Calculated properties

Crystal & Space group & System & Functional & Remark & Result \\
\hline
intermetallic ZrRuIn & - & (010) slab, about 12 Å thick ({001} on the underlying tetragonal axes), with Ga for the outermost In & HSE06 hybrid DFT & - & average DOS within approximately ±0.2 eV of the Fermi level 0.618 states/eV per atom \\
intermetallic Ag$_5$Al$_3$ & - & (100) slab, about 9 Å thick ({103} on the underlying tetragonal axes) & DFT-LDA & - & average DOS within approximately ±0.2 eV of the Fermi level 0.335 states/eV per atom \\
intermetallic CaYPt$_2$ & P4/mmm & (110) surface, 9.8 Å film & r2SCAN meta-GGA & - & average DOS within approximately ±0.2 eV of the Fermi level 0.499 states/eV per atom \\
nickel germanide Ni$_5$Ge & Cmmm & (010) surface, 15.5 Å film & r2SCAN meta-GGA & - & average DOS within approximately ±0.2 eV of the Fermi level 0.907 states/eV per atom; spin polarization near the Fermi level -53.61 %; maximum site-projected spin moment 0.450 μB \\
AuCu4 & Immm & - & DFT-LDA & - & average DOS within approximately ±0.2 eV of the Fermi level 0.292 states/eV per atom \\
intermetallic Ta$_3$W & R-3m & (0001) surface, 3.8 Å film & r2SCAN meta-GGA & - & average DOS within approximately ±0.2 eV of the Fermi level 0.825 states/eV per atom \\
SrRh2Sn2 & I4/mmm & (100) surface, 6.6 Å film & r2SCAN meta-GGA & - & average DOS within approximately ±0.2 eV of the Fermi level 0.618 states/eV per atom \\
K2VBr6 & Fm-3m & - & r2SCAN meta-GGA & doubtful: the run may have ended in a false, metastable or unconverged electronic or spin state & average DOS within approximately ±0.2 eV of the Fermi level 0.710 states/eV per atom; spin polarization near the Fermi level 99.99 % \\
magnesium rhodium nickel antimonide Mg$_2$RhNiSb$_2$ & Ibam & (010) surface, 18.6 Å film & HSE06 hybrid DFT & - & average DOS within approximately ±0.2 eV of the Fermi level 0.384 states/eV per atom \\
V5Al & Cmmm & (100) surface, 4.3 Å film & r²SCAN+D3(BJ)-ATM & - & average DOS within approximately ±0.2 eV of the Fermi level 1.134 states/eV per atom \\
titanium zinc telluride Ti$_6$ZnTe$_2$ & P-62m & (10-10) surface, 6.1 Å film & HSE06 hybrid DFT & - & average DOS within approximately ±0.2 eV of the Fermi level 0.847 states/eV per atom \\
intermetallic Pd$_2$AuCuSn$_4$ & - & (10-10) slab, about 11 Å thick & HSE06 hybrid DFT & - & average DOS within approximately ±0.2 eV of the Fermi level 0.414 states/eV per atom \\
Ti2Rh6B & Fm-3m & - & r²SCAN+rVV10 & - & average DOS within approximately ±0.2 eV of the Fermi level 0.552 states/eV per atom \\
NbRu2NiAl2 & Amm2 & (010) surface, 6.3 Å film & r²SCAN+rVV10 & - & average DOS within approximately ±0.2 eV of the Fermi level 0.651 states/eV per atom \\
intermetallic WMo & P4/nmm & (100) surface, 4.4 Å film & DFT-LDA & doubtful & average DOS within approximately ±0.2 eV of the Fermi level 0.898 states/eV per atom \\
Zr4NO & I41md & (110) surface, 8.0 Å film & WC & - & average DOS within approximately ±0.2 eV of the Fermi level 1.166 states/eV per atom \\
RuCo2Cu & I-4m2 & (100) surface, 3.5 Å film & HSE06 hybrid DFT & - & average DOS within approximately ±0.2 eV of the Fermi level 0.305 states/eV per atom; spin polarization near the Fermi level -3.61 %; maximum site-projected spin moment 2.321 μB \\
intermetallic NbW & P4/nmm & (001) surface, 12.9 Å film & DFT-LDA & - & average DOS within approximately ±0.2 eV of the Fermi level 1.179 states/eV per atom \\
intermetallic MgLa$_2$Y & C2/m & - & DFT (PBEsol) & doubtful: it relaxed to a cell whose proportions differ from the given one's by over 8% & average DOS within approximately ±0.2 eV of the Fermi level 1.195 states/eV per atom; Voigt–Reuss–Hill shear modulus 21.11 GPa; Hill-averaged Young's modulus 52.53 GPa; c$_{11}$ 58.17 GPa; c$_{12}$ 14.48 GPa; c$_{13}$ 29.69 GPa \\
intermetallic Au$_2$AgZn & P4/mmm & (110) surface, 10.4 Å film & r²SCAN+SOC & doubtful & average DOS within approximately ±0.2 eV of the Fermi level 0.227 states/eV per atom \\
intermetallic Hf$_2$NiCu$_3$Ga$_2$ & P3m1 & - & DFT (PBEsol) & - & average DOS within approximately ±0.2 eV of the Fermi level 0.437 states/eV per atom; Voigt–Reuss–Hill shear modulus 72.24 GPa; Hill-averaged Young's modulus 187.7 GPa; c$_{11}$ 255.2 GPa; c$_{12}$ 121.4 GPa; c$_{13}$ 93.22 GPa \\
intermetallic Ga$_6$Sn & P4/nbm & (101) surface, 9.4 Å film & SCAN+rVV10 & - & average DOS within approximately ±0.2 eV of the Fermi level 0.409 states/eV per atom \\
scandium tin nitride Sc$_2$SnN & - & (11-20) slab, about 10 Å thick (on the ordered crystal's own axes) & r2SCAN meta-GGA & - & average DOS within approximately ±0.2 eV of the Fermi level 0.467 states/eV per atom \\
ZrHfCSi & P4/mmm & (110) surface, 7.5 Å film & MS-B86bl & - & average DOS within approximately ±0.2 eV of the Fermi level 0.265 states/eV per atom \\
InNiBi & F-43m & (110) surface, 4.5 Å film & r2SCAN meta-GGA & - & average DOS within approximately ±0.2 eV of the Fermi level 0.450 states/eV per atom \\
intermetallic Fe$_3$RhCo$_2$ & P4/mmm & (110) surface, 8.1 Å film & DFT (PBEsol) & - & average DOS within approximately ±0.2 eV of the Fermi level 0.708 states/eV per atom; spin polarization near the Fermi level -55.97 %; maximum site-projected spin moment 3.063 μB \\
Sc$_6$Sb$_3$AsSe$_2$ & C2/m & (010) surface, 11.8 Å film & vdW-DF-cx & - & average DOS within approximately ±0.2 eV of the Fermi level 0.522 states/eV per atom \\
manganese gallium silicide Mn$_2$Ga$_2$Si & - & (0001) slab, about 10 Å thick (on the ordered crystal's own axes), with Al for the outermost Ga & SOGGA & - & average DOS within approximately ±0.2 eV of the Fermi level 0.595 states/eV per atom; spin polarization near the Fermi level 28.69 %; maximum site-projected spin moment 2.794 μB \\
intermetallic TiV$_2$Ru & F-43m & (110) surface, 10.6 Å film & DFT-LDA & - & average DOS within approximately ±0.2 eV of the Fermi level 1.199 states/eV per atom \\
zirconium niobium antimonide ZrNbSb & Pnma & (100) surface, 7.3 Å film & HSE06 hybrid DFT & - & average DOS within approximately ±0.2 eV of the Fermi level 0.554 states/eV per atom \\
intermetallic FeNi$_6$ & R-3 & - & r2SCAN meta-GGA & - & average DOS within approximately ±0.2 eV of the Fermi level 0.999 states/eV per atom; spin polarization near the Fermi level -70.47 %; maximum site-projected spin moment 3.146 μB \\
ScTeSe & Cmcm & (010) surface, 7.2 Å film & DFT (PBEsol) & - & average DOS within approximately ±0.2 eV of the Fermi level 1.525 states/eV per atom \\